Simulation summary

We ran DFT-r2SCAN on an O atom (bonded to 2 In, 1 Ga and 1 Zn; 3.25 Å from the defect) at an O vacancy (charge 0; the missing O was bonded to 2 In and 1 Ga; nearest metals Ga at 1.2 Å, In at 1.8 Å, In at 2.6 Å, Ga at 3.3 Å and Zn at 3.6 Å) in low-density a-InGaZnO4 (ρ = 5.53 g/cm³) (remark: not checked against measurements; a learned potential made the glass; with the core hole its sign may differ) and found that its initial-state O 1s core-level binding energy shift relative to the O average in the defect-free film is 0.18 eV and its O 1s binding energy shift in the initial-state approximation, relative to the same atom without the defect is -0.31 eV.

When an O atom (neighbours Zn at 1.96 Å (which has 4 O), Zn at 1.98 Å (4 O), In at 2.16 Å (5 O), In at 2.28 Å (6 O)) in amorphous In-Ga-Zn oxide (In:Ga:Zn = 5:1:3) (defect-free, quenched sample 3) is calculated with DFT-r2SCAN (remark: not checked against measurements; a learned potential made the glass), the initial-state O 1s core-level binding energy shift relative to the O average in the defect-free film is 0.37 eV.

When an O atom (bonded to 1 In and 2 Ga; 2.81 Å from the defect) at interstitial H (charge -1; as a hydroxyl; nearest metals Ga at 2.4 Å, In at 2.5 Å, In at 2.8 Å, Ga at 2.9 Å and Ga at 3.0 Å) in amorphous indium-gallium oxide (1:2 In:Ga) is calculated with DFT-r2SCAN (remark: not checked against measurements; a learned potential made the glass; it may ionize in a larger cell; metals trap two of the electrons, and in HSE06 such forms are almost never as stable as charge +1; without the cell's charged background, about 0.2 eV higher per unit of positive charge; with the core hole its sign may differ), the initial-state O 1s core-level binding energy shift relative to the O average in the defect-free film is 0.44 eV and the O 1s binding energy shift in the initial-state approximation, relative to the same atom without the defect is 0.06 eV.

When an O atom (neighbours Zn at 1.83 Å (which has 3 O), Ga at 1.88 Å (5 O), Zn at 2.15 Å (5 O), In at 2.33 Å (6 O); 2.44 Å from the defect) at an O vacancy holding one H (charge -1; as H on metal; the missing O was bonded to 1 Ga and 3 Zn; nearest metals Zn at 1.7 Å, Zn at 1.8 Å, Zn at 2.3 Å, Ga at 2.8 Å and In at 3.5 Å) in In-Ga-Zn oxide (amorphous, 1:2:1 metal atomic ratio) is calculated with DFT-r2SCAN (remark: not checked against measurements; a learned potential made the glass; metals trap two of the electrons, and in HSE06 such forms are almost never as stable as charge +1; without the cell's charged background, about 0.2 eV higher per unit of positive charge; with the core hole its sign may differ), the initial-state O 1s core-level binding energy shift relative to the O average in the defect-free film is 0.02 eV and the O 1s binding energy shift in the initial-state approximation, relative to the same atom without the defect is 0.89 eV.

We ran DFT-r2SCAN on an O atom (bonded to 3 In; 2.37 Å from the defect) at interstitial H (charge -1; as H on metal; nearest metals In at 1.8 Å, In at 2.0 Å, In at 2.5 Å, In at 3.3 Å and In at 3.7 Å) in amorphous In2O3 (remark: not checked against measurements; a learned potential made the glass; usually not the lowest form at this charge; without the cell's charged background, about 0.2 eV higher per unit of positive charge; with the core hole its sign may differ) and found that its initial-state O 1s core-level binding energy shift relative to the O average in the defect-free film is -0.50 eV and its O 1s binding energy shift in the initial-state approximation, relative to the same atom without the defect is -0.36 eV.

We ran DFT-r2SCAN on an O atom (bonded to 2 In and 2 Zn; to 2 In and 1 Zn without the defect; 2.41 Å from the defect) at interstitial H (charge -1; as a hydroxyl; nearest metals Zn at 2.5 Å, In at 2.5 Å, Zn at 2.6 Å, Zn at 2.6 Å and In at 2.7 Å) in In-Ga-Zn oxide (amorphous, 1:1:4 metal atomic ratio) (remark: not checked against measurements; a learned potential made the glass; it may ionize in a larger cell; metals trap two of the electrons, and in HSE06 such forms are almost never as stable as charge +1; includes a lasting rearrangement of the glass; without the cell's charged background, about 0.2 eV higher per unit of positive charge; with the core hole its sign may differ) and found that its initial-state O 1s core-level binding energy shift relative to the O average in the defect-free film is -0.18 eV and its O 1s binding energy shift in the initial-state approximation, relative to the same atom without the defect is 0.55 eV.

We ran DFT-r2SCAN on an O atom (bonded to 1 In, 1 Ga and 1 Zn; 3.89 Å from the defect) at interstitial H (charge -1; as a hydroxyl; nearest metals Ga at 2.4 Å, Zn at 2.5 Å, Ga at 2.8 Å, Ga at 2.9 Å and In at 3.0 Å) in In-Ga-Zn oxide (amorphous, 4:2:3 metal atomic ratio) (remark: not checked against measurements; a learned potential made the glass; it may ionize in a larger cell; metals trap two of the electrons, and in HSE06 such forms are almost never as stable as charge +1; includes a lasting rearrangement of the glass; without the cell's charged background, about 0.2 eV higher per unit of positive charge; with the core hole its sign may differ) and found that its initial-state O 1s core-level binding energy shift relative to the O average in the defect-free film is -0.18 eV and its O 1s binding energy shift in the initial-state approximation, relative to the same atom without the defect is 0.06 eV.

We ran DFT-r2SCAN on an O atom (bonded to 3 In and 1 Ga; 3.28 Å from the defect) at an O vacancy holding one H (charge -1; as H on metal; the missing O was bonded to 3 In and 1 Zn; nearest metals Zn at 1.9 Å, In at 2.2 Å, In at 2.6 Å, In at 3.1 Å and Zn at 3.7 Å) in In-Ga-Zn oxide (amorphous, 1:1:2 metal atomic ratio) (remark: not checked against measurements; a learned potential made the glass; metals trap two of the electrons, and in HSE06 such forms are almost never as stable as charge +1; includes a lasting rearrangement of the glass; without the cell's charged background, about 0.2 eV higher per unit of positive charge; with the core hole its sign may differ) and found that its initial-state O 1s core-level binding energy shift relative to the O average in the defect-free film is 0.59 eV and its O 1s binding energy shift in the initial-state approximation, relative to the same atom without the defect is -0.12 eV.

When an O atom (bonded to 3 In and 1 Zn; 2.37 Å from the defect) at an O vacancy holding two H (charge 0; as two H on metals; the missing O was bonded to 4 In; nearest metals In at 2.3 Å, In at 2.6 Å, In at 2.6 Å, In at 2.8 Å and Zn at 3.0 Å) in amorphous indium-zinc oxide (1:2 In:Zn) is calculated with DFT-r2SCAN (remark: not checked against measurements; a learned potential made the glass; with the core hole its sign may differ), the initial-state O 1s core-level binding energy shift relative to the O average in the defect-free film is 0.21 eV and the O 1s binding energy shift in the initial-state approximation, relative to the same atom without the defect is 0.41 eV.

We ran DFT-r2SCAN on an O atom (bonded to 1 In and 3 Zn; 2.59 Å from the defect) at interstitial H (charge -1; as a hydroxyl; nearest metals Zn at 2.3 Å, Zn at 2.4 Å, Zn at 2.4 Å, Zn at 2.5 Å and In at 2.8 Å) in amorphous indium-zinc oxide (1:5 In:Zn) (remark: not checked against measurements; a learned potential made the glass; it may ionize in a larger cell; metals trap two of the electrons, and in HSE06 such forms are almost never as stable as charge +1; without the cell's charged background, about 0.2 eV higher per unit of positive charge; with the core hole its sign may differ) and found that its initial-state O 1s core-level binding energy shift relative to the O average in the defect-free film is 0.35 eV and its O 1s binding energy shift in the initial-state approximation, relative to the same atom without the defect is -0.28 eV.

We ran DFT-r2SCAN on an O atom (bonded to 2 Ga and 2 Zn; to 2 Ga and 1 Zn without the defect; 3.13 Å from the defect) at an O vacancy holding one H (charge -1; as H on metal; the missing O was bonded to 1 In, 1 Ga and 1 Zn; nearest metals Zn at 1.8 Å, In at 2.3 Å, Ga at 2.8 Å, Zn at 3.2 Å and Ga at 3.5 Å) in In-Ga-Zn oxide (amorphous, 1:3:2 metal atomic ratio) (remark: not checked against measurements; a learned potential made the glass; metals trap two of the electrons, and in HSE06 such forms are almost never as stable as charge +1; includes a lasting rearrangement of the glass; without the cell's charged background, about 0.2 eV higher per unit of positive charge; with the core hole its sign may differ) and found that its initial-state O 1s core-level binding energy shift relative to the O average in the defect-free film is 0.93 eV and its O 1s binding energy shift in the initial-state approximation, relative to the same atom without the defect is 0.57 eV.

When an O atom (bonded to 2 In and 2 Zn; 3.10 Å from the defect) at an O vacancy holding one H (charge +1; as H on metal; the missing O was bonded to 2 In and 2 Zn; nearest metals Zn at 1.9 Å, In at 2.1 Å, In at 2.9 Å, Zn at 3.1 Å and Ga at 3.1 Å) in In-Ga-Zn oxide (amorphous, 3:1:2 metal atomic ratio) is calculated with DFT-r2SCAN (remark: not checked against measurements; a learned potential made the glass; without the cell's charged background, about 0.2 eV higher per unit of positive charge; with the core hole its sign may differ), the initial-state O 1s core-level binding energy shift relative to the O average in the defect-free film is -0.09 eV and the O 1s binding energy shift in the initial-state approximation, relative to the same atom without the defect is 0.05 eV.

We ran DFT-r2SCAN on an O atom (bonded to 2 In and 1 Ga; 3.15 Å from the defect) at an O vacancy (charge 0; the missing O was bonded to 1 In and 2 Ga; nearest metals In at 1.4 Å, Ga at 2.0 Å, Ga at 2.5 Å, Zn at 3.5 Å and Ga at 3.5 Å) in In-Ga-Zn oxide (amorphous, 2:3:1 metal atomic ratio) (remark: not checked against measurements; a learned potential made the glass; with the core hole its sign may differ) and found that its initial-state O 1s core-level binding energy shift relative to the O average in the defect-free film is -0.11 eV and its O 1s binding energy shift in the initial-state approximation, relative to the same atom without the defect is -0.11 eV.

When an O atom (bonded to 3 Ga; 2.37 Å from the defect) at an O vacancy holding two H (charge 0; as two H on metals; the missing O was bonded to 4 Ga; nearest metals Ga at 1.8 Å, Ga at 2.1 Å, Ga at 2.2 Å, Ga at 2.3 Å and Ga at 3.2 Å) in amorphous Ga2O3 is calculated with DFT-r2SCAN (remark: not checked against measurements; a learned potential made the glass; with the core hole its sign may differ), the initial-state O 1s core-level binding energy shift relative to the O average in the defect-free film is -0.10 eV and the O 1s binding energy shift in the initial-state approximation, relative to the same atom without the defect is -0.37 eV.

When an O atom (bonded to 4 Zn; 3.53 Å from the defect) at an O vacancy (charge +2; the missing O was bonded to 4 Zn; nearest metals Zn at 2.4 Å, Zn at 2.5 Å, Zn at 2.5 Å, Zn at 2.7 Å and Zn at 3.6 Å) in amorphous gallium-zinc oxide (1:5 Ga:Zn) is calculated with DFT-r2SCAN (remark: not checked against measurements; a learned potential made the glass; without the cell's charged background, about 0.2 eV higher per unit of positive charge; with the core hole its sign may differ), the initial-state O 1s core-level binding energy shift relative to the O average in the defect-free film is 0.74 eV and the O 1s binding energy shift in the initial-state approximation, relative to the same atom without the defect is 0.34 eV.

We ran DFT-r2SCAN on an O atom (bonded to 2 In and 2 Zn; 2.92 Å from the defect) at an O vacancy (charge 0; the missing O was bonded to 2 In and 2 Zn; nearest metals Zn at 1.6 Å, In at 1.7 Å, In at 2.4 Å, Zn at 2.4 Å and Zn at 3.7 Å) in amorphous In-Ga-Zn oxide (In:Ga:Zn = 2:1:3) (remark: not checked against measurements; a learned potential made the glass; with the core hole its sign may differ) and found that its initial-state O 1s core-level binding energy shift relative to the O average in the defect-free film is 0.10 eV and its O 1s binding energy shift in the initial-state approximation, relative to the same atom without the defect is 0.16 eV.

We ran DFT-r2SCAN on an O atom (bonded to 4 In; 2.88 Å from the defect) at an O vacancy holding one H (charge +1; as H on metal; the missing O was bonded to 4 In; nearest metals In at 2.1 Å, In at 2.1 Å, In at 2.4 Å, In at 2.5 Å and In at 3.6 Å) in amorphous In-Zn oxide (In:Zn = 1:1) (remark: not checked against measurements; a learned potential made the glass; without the cell's charged background, about 0.2 eV higher per unit of positive charge; with the core hole its sign may differ) and found that its initial-state O 1s core-level binding energy shift relative to the O average in the defect-free film is 0.02 eV and its O 1s binding energy shift in the initial-state approximation, relative to the same atom without the defect is 0.05 eV.

We ran PBEsol on r²SCAN geometries on the model's only O atom bonded to two Hf and one W in the amorphous HfO2 in a stack of amorphous HfO2 between W(110) electrodes (remark: atoms' shifts narrowly missed their lab check; one small model of the interface; the stack has a lower, rebuilt form; the shift's zero is unsure by a few tenths of an eV) and found that its initial-state O 1s binding-energy shift (relative to the mean line 3 to 5.5 Å from the metal in the amorphous HfO2) is 0.58 eV.